Calculated properties

In$_{4}$Al$_{2}$P$_{5}$As (Pm, monoclinic) was studied in DFT-PBE, where its crystal density equals 4.139 g/cc, its mean nearest-neighbour distance equals 2.476 Å, its cell parameter a equals 5.829 Å, its unit-cell edge length b equals 4.122 Å, its c equals 12.41 Å and its conventional unit-cell parameter β equals 90.08 deg. 4H-Ge (P63/mmc) (+2% biaxial strain in the (0001) plane) was studied in Tersoff (force field), where its strain energy per atom equals 9.987 meV atom⁻¹ and its average in-plane stress (tensile positive) equals 3.414 GPa.